Calculated properties

Task: estimate the PET-OMat-S (machine-learned potential) result for SrSi6N8 (Imm2) (-1.5% uniaxial strain along [001]).
Answer: strain energy 2.865 meV atom⁻¹ and tension-positive uniaxial stress -5.010 GPa

Q: What does PBEsol give for Sn4S7Te (R3m) (+2% biaxial strain in the (0001) plane)?
A: The strain energy is 4.202 meV atom⁻¹ and the average in-plane stress (tensile positive) is 1.507 GPa.

Q: What does PBEsol give for MgCd$_2$ZnO$_4$ (Pm, #6) (shear strain of +5.4% between the [100] and [010] directions)?
A: The strain energy is 3.213 meV atom⁻¹ and the shear stress component is 1.420 GPa.

Task: estimate the PET-OMat-S (machine-learned potential) result for NiAl$_5$ (C2/m, #12) (+4.5% isotropic strain within the (001) plane).
Answer: strain energy 15.68 meV atom⁻¹ and average in-plane stress (tensile positive) 3.301 GPa

Q: What does PBE give for Mn$_2$ZrTiO$_6$ (R3, #146) (+1.5% isotropic strain within the (0001) plane) (remark: doubtful: it includes the strain energy of another functional's geometry)?
A: The strain energy is -13.57 meV atom⁻¹.

Q: What does SevenNet-0 (machine-learned potential) give for CrVBi$_2$ (P$\bar{3}$m1, #164) (+1.6% isotropic strain within the (0001) plane) (remark: doubtful: it relaxed to a cell whose proportions differ from the given one's by over 8%)?
A: The strain energy is 2.858 meV atom⁻¹ and the average in-plane stress (tensile positive) is 1.303 GPa.

Q: What does PBE+D3 give for alpha-LiFeO2-type lithium indate (biaxially strained by -3.6% in the (001) plane, cell otherwise fixed)?
A: The strain energy is 32.84 meV atom⁻¹ and the average in-plane stress (tensile positive) is -14.43 GPa.

Task: estimate the PET-MAD-S 1.6 (machine-learned potential) result for PbSnSeTe (P4/mmm, #123) (uniaxial strain ∥ [110]: +1%).
Answer: strain energy 0.961 meV atom⁻¹ and tension-positive uniaxial stress 0.985 GPa

Q: What does PBE give for PtPdF$_8$ (C2, #5) ([100] axis strained by +1%, remaining dimensions unchanged)?
A: The strain energy is -0.068 meV atom⁻¹ and the tension-positive uniaxial stress is 0.723 GPa.

Q: What does PET-OMat-S+D3(BJ) (machine-learned potential) give for MgZnO2 (P4/mmm) (+3% biaxial strain in the (001) plane, other dimensions held)?
A: The strain energy is 18.23 meV atom⁻¹ and the average in-plane stress (tensile positive) is 9.263 GPa.

Task: estimate the MACE-MPA-0 (machine-learned potential) result for KInOSe (Pmm2, #25) (uniaxial strain ∥ [100]: +1.2%).
Answer: strain energy 0.686 meV atom⁻¹ and tension-positive uniaxial stress 0.703 GPa

Task: estimate the Stillinger-Weber (force field) result for CdZnSe2 (R3m) (+2% biaxial strain in the (0001) plane, other dimensions held).
Answer: strain energy 9.480 meV atom⁻¹ and average in-plane stress (tensile positive) 2.919 GPa

Q: What does PET-OMAD-S (machine-learned potential) give for WMoN$_2$ (P3m1, #156) (-1% isotropic strain within the (10$\bar{1}$0) plane)?
A: The strain energy is 3.846 meV atom⁻¹ and the average in-plane stress (tensile positive) is -6.373 GPa.

Task: estimate the PBE result for SnGe$_2$Si$_3$N$_8$ (Pm, #6) (biaxially strained by +2.4% in the (010) plane, cell otherwise fixed).
Answer: strain energy 16.85 meV atom⁻¹ and average in-plane stress (tensile positive) 8.970 GPa

Q: What does CHGNet 0.3.0 (machine-learned potential) give for BaZnOS (Cmcm) (+3.6% biaxial strain in the (100) plane)?
A: The strain energy is 10.68 meV atom⁻¹ and the average in-plane stress (tensile positive) is 2.369 GPa.

Task: estimate the RPBE result for hafnium titanate (I$\bar{4}$m2, #119) (biaxially strained by +1.5% in the (110) plane, cell otherwise fixed).
Answer: strain energy 6.252 meV atom⁻¹ and average in-plane stress (tensile positive) 4.908 GPa

Task: estimate the rigid-ion Morse (force field) result for Sr$_2$TiSnO$_6$ (Fm$\bar{3}$m, #225) (+0.5% isotropic strain within the (110) plane).
Answer: strain energy 0.640 meV atom⁻¹ and average in-plane stress (tensile positive) 1.597 GPa

Task: estimate the PET-OMat-S+D3(BJ) (machine-learned potential) result for ZnHgSTe (Pmm2, #25) (shear strain of +4.5% between the [100] and [001] directions).
Answer: strain energy 4.163 meV atom⁻¹ and shear stress component 1.113 GPa

Task: estimate the GFN1-xTB (tight binding) result for YGa$_3$O$_6$ (R3, #146) (-3% isotropic strain within the (0001) plane).
Answer: strain energy 15.84 meV atom⁻¹ and average in-plane stress (tensile positive) -9.025 GPa

Q: What does PBE+rVV10L give for MoSSe (P-6m2) (+6.75% shear strain between [11-20] and [1-100])?
A: The strain energy is 20.50 meV atom⁻¹ and the shear stress component is 4.965 GPa.

Task: estimate the MACE-MPA-0 (machine-learned potential) result for Ti$_2$TaVS$_8$ (Cmm2, #35) (+1% isotropic strain within the (100) plane).
Answer: strain energy 2.000 meV atom⁻¹ and average in-plane stress (tensile positive) 1.613 GPa

Task: estimate the PBE result for CuAlTe2 (P3m1) (-3% biaxial strain in the (0001) plane).
Answer: strain energy 16.21 meV atom⁻¹ and average in-plane stress (tensile positive) -3.252 GPa

Q: What does PBEsol give for LaYO3 (P-3m1) (+3% biaxial strain in the (0001) plane)?
A: The strain energy is 18.91 meV atom⁻¹ and the average in-plane stress (tensile positive) is 6.742 GPa.

Task: estimate the MACE-MPA-0 (machine-learned potential) result for cubic strontium difluoride (+1.2% isotropic strain within the (110) plane).
Answer: strain energy 1.727 meV atom⁻¹ and average in-plane stress (tensile positive) 1.337 GPa